First-principles data

- orthorhombic Ir₅Al [Cmmm, #65]: hybrid DFT (HSE06) density of states within about 0.4 eV of the Fermi level 0.604 states/eV per atom
- CuGePS [R3m], (11-20) surface, 9.3 Å film: hybrid DFT (HSE06) calculated band gap 0.92 eV
- tetragonal Sr₃Ni₄Sb₄ [I4̄2m, #121], Sb_Ni⁰, 33-site supercell: DFT (r2SCAN) mean outward shift of the defect site's first shell of neighbours 0.440 Å, largest shift of a host atom 0.882 Å
- monoclinic ordered Sn₀.₃₇₅Ge₀.₆₂₅Se [Cm, #8]: hybrid DFT (HSE06) (remark: doubtful: it includes the strain energy of another functional's geometry) energy of mixing from SnSe and GeSe in the Pnma structure 4.113 meV/atom
- hexagonal Sc₄GaN₃ [P6₃/mmc, #194], S_N (site 1 of 2), 4.17% S-doped: DFT (r2SCAN) density of states within about 0.4 eV of the Fermi level 0.218 states/eV per atom
- rhombohedral HgInPSe [R3m, #160]: PET-OMat-S (machine-learned potential) shear modulus (Hill average) 21.87 GPa, Young's modulus (Hill average) 56.97 GPa, elastic constant C11 78.36 GPa, elastic constant C12 28.61 GPa, elastic constant C13 30.89 GPa, elastic constant C33 97.74 GPa
- La3Y2Sn3 [P63/mcm], neutral Sn vacancy, 32-atom cell: DFT-PBEsol density of states within about 0.4 eV of the Fermi level 1.128 states/eV per atom
- orthorhombic Mn₃Pt₂Ni₅ (110) [Pmmm, #47], 4.2 Å slab: DFT (r2SCAN) surface energy 1.82 J/m2
- monoclinic Ru₅Rh₂Al₇ [P2/m, #10]: DFT (LDA) density of states within about 0.4 eV of the Fermi level 0.613 states/eV per atom
- monoclinic Hf₂PtAu (010) [P2₁/m, #11], 8.7 Å slab: DFT-PBEsol work function 4.26 eV
- cubic ZrNbMn₂ [Fm3̄m, #225]: DFT-PBEsol elastic constant C12 111.5 GPa, elastic constant C44 44.80 GPa, largest spin moment on one atom 0.304 μB, Poisson's ratio (Hill average) 0.342, longitudinal speed of sound in a polycrystal 5.902 km/s, transverse speed of sound in a polycrystal 2.889 km/s
- cubic NpTe (110) [Pm3̄m, #221], 10.4 Å slab: DFT-PBEsol work function 3.34 eV
- monoclinic ordered Mg₀.₄Cd₀.₄Zn₀.₂S (010) [Cm, #8], 8.0 Å slab: PBEsol+D3 ionization energy 6.09 eV
- Ti3MoSi4 [Pmmm]: DFT-PBEsol volume 14.2 Å³/atom
- Bi4S2TeSeCl4 [Cm]: DFT (r2SCAN) calculated band gap 1.45 eV
- monoclinic AgAlS₂O₈ [C2/m, #12]: hybrid DFT (HSE06) mean distance from S to its 4 nearest neighbours 1.460 Å
- cubic BaCuSi (001) [P2₁3, #198], 9.8 Å slab: r2SCAN+SOC (remark: doubtful: it includes the strain energy of another functional's geometry) surface energy 0.76 J/m2
- orthorhombic ordered Sn₀.₅Si₀.₅O₂ [Cmmm, #65], vanadium replacing tin, 1/4 substitution: HISS calculated widest gap near the Fermi level 3.872 eV, calculated gap between filled and empty levels 3.872 eV, net spin moment of the cell 1 μB, largest spin moment on one atom 0.870 μB
- rhombohedral ordered Ga₀.₄Al₀.₆P₀.₂As₀.₈ [R3m, #160], Al_P⁰, 70-site supercell: CAM-B3LYP (remark: doubtful) calculated widest gap near the Fermi level 3.115 eV, calculated gap between filled and empty levels 3.115 eV
- orthorhombic TaMoSe₄ [Pmma, #51], two-dimensional crystal, thickness of 2 layers: r2SCAN+D3(BJ) mean distance to the nearest neighbour 2.550 Å, height between the outermost atoms 9.784 Å, mean spacing of the layers 6.447 Å
- tetragonal Ga₂GeTe (110) [I4̄2d, #122], 12.6 Å slab: HISS calculated band gap 1.32 eV
- monoclinic ordered KTa₀.₅Nb₀.₅O₃ [Cm, #8], Ti_Nb, 1/4 substitution: r2SCAN+D3(BJ) (remark: doubtful: it includes the strain energy of another functional's geometry) substitution energy 1.59 eV
- elpasolite K₂NaCrF₆ (110), 5.8 Å slab: hybrid DFT (HSE06) largest spin moment on one atom 2.534 μB
- triclinic CaGa₄ [P1̄, #2], V_Ga⁰ (site 1 of 2), 25-site supercell: r2SCAN+SOC density of states within about 0.4 eV of the Fermi level 0.250 states/eV per atom
- galena (PbS) [Fm-3m], neutral Cu interstitial, 32-atom cell, Pb-rich: DFT-PBEsol defect formation energy 1.13 eV
- triclinic CaPb₃Zr₄O₁₂ [P1, #1]: DFT (r2SCAN) calculated widest gap near the Fermi level 3.650 eV, calculated gap between filled and empty levels 3.650 eV
- rhombohedral ordered Cd₀.₂Hg₀.₈Se₀.₄Te₀.₆ (112̄0) [R3m, #160], 4.5 Å slab: DFT (LDA) ionization energy 5.32 eV
- layered LiRhO₂, V_Rh⁰, vs. pure elements, 28 atoms/cell: SevenNet-l3i5 (machine-learned potential) defect formation energy 0.49 eV
- tetragonal ordered NbCoSi₀.₅Ge₀.₅ [P4̄m2, #115]: OFR2 energy of mixing from NbCoGe and NbCoSi in the F-43m structure 0.311 meV/atom
- Ba2PbF6 [Immm], (100) surface, 8.6 Å film: DFT (LDA) calculated smallest direct gap 5.221 eV
- Cs2PbF6 [P-3m1]: hybrid DFT (HSE06) energy of formation -2.50 eV/atom
- V [Pm-3n], (001) surface, 11.2 Å film: DFT (r2SCAN) density of states within about 0.2 eV of the Fermi level 1.355 states/eV per atom